With r2SCAN+rVV10, we obtain for Y2O2Se [P-3m1] a shear modulus of 69 GPa and a Young's modulus of 174 GPa.
Calculations on Tl2Te [R-3m] with HSE06+D3 yield a net moment of 0.00 μB per atom.
With r2SCAN+U, we obtain for trigonal Ba2Sr2HgMn2O9 [P321] a bulk modulus of 101 GPa.
With derived from HSE06 and from r2SCAN's bands fitted to HSE06's (with spin-orbit coupling), we obtain for alpha-B2O3 [P3_121] a calculated band gap with spin-orbit coupling of 8.45 eV. In experiments on it, the band gap is 9.0 eV (α, hexagonal).